Calculated properties

Formula  System  Theory  Remark  Reaction energy (final less initial state) [eV]
trivalent Si center back-bonded to two Si atoms and one O atom near the Si(001)/HfO2 interface  0.6 Å into the Si from interface 2, the lower (001) face of Si against HfO2, total charge -1, reaction: Si-H + H in a bond of the channel → bare Si + H2  DFT-HSE06  one path at one site in one model; the bonds that change differ from those named; an end point may not be fully relaxed; the path dips below its end; the reactants have a lower arrangement; this method missed its lab check  0.32
As dangling bond backed by two Ga and one As, near the Al2O3/As-terminated GaAs(001) interface  1.2 Å into the GaAs from interface 1, the upper As-terminated (001) face of GaAs against Al2O3, total charge 0, reaction: As• + HF → As-F + H  DFT-r2SCAN  one path at one site in one model; the released atom ends up bonded, not free; an end point may not be fully relaxed; the path dips below its start; not checked against measurements  1.03
a Si dangling bond (backed by two Si and one O) near the interface of HfSiO4 on Si(001)  0.6 Å into the Si from interface 2, the lower (001) face of Si against HfSiO4, total charge 0, reaction: Si• + HCl → Si-Cl + H  HISS  one path at one site in one model; the released atom ends up bonded, not free; an end point may not be fully relaxed; the path dips below its end; not checked against measurements  -0.24
As_2O≡Ga• centre near the interface of Al2O3 on cation-terminated In0.5Ga0.5As(001)  0.5 Å into the In0.5Ga0.5As from interface 1, the upper cation-terminated (001) face of In0.5Ga0.5As against Al2O3, total charge 0, reaction: among the atoms of Ga• + HCl, a step that breaks As-In, In-O, O-Al and Cl-H and forms In-O, In-Cl, Ga-H and Al-O  HISS  one path at one site in one model; the reactants have a lower arrangement; not checked against measurements  -0.77
Ga dangling bond back-bonded to three N atoms near the SiO2/GaN(1-100) interface  0.7 Å into the GaN from interface 2, total charge 0, reaction: Ga• + HF → Ga-F + H  RPBE  one path at one site in one model; an end point may not be fully relaxed; not checked against measurements  1.19
N vacancy near the interface of a Si3N4 layer on the polar faces of Al0.25Ga0.75N  0.8 Å into the Al0.25Ga0.75N from interface 2, the N face, (000-1), of Al0.25Ga0.75N against Si3N4, total charge +1, reaction: the N vacancy + H2 → 2 H on its cations  HISS  one path at one site in one model; the start was held apart, and is no minimum; the H2 is bound to the site; the path dips below its end; not checked against measurements  -1.48
V_O near the m-HfO2(001)/a-SiO2 interface  2.2 Å into the amorphous SiO2 from interface 1, total charge 0, reaction: among the atoms of Si-Si + NH3, a step that breaks Si-Si and N-H and forms Hf-O, Hf-N, Hf-O, Si-O and Si-H  HISS  one path at one site in one model; not checked against measurements  -2.58
threefold-coordinated Si atom with one dangling bond and three O neighbours, near the interface between SiO2 and Si0.75Ge0.25(110) strained to the Si lattice  4.3 Å into the amorphous SiO2 from interface 2, total charge 0, reaction: Si-H + NH3 → Si-NH2 + H2  HISS  one path at one site in one model; an end point may not be fully relaxed; may include a change elsewhere in the stack; the path dips below its start; the path dips below its end; the reactants have a lower arrangement; not checked against measurements  -0.61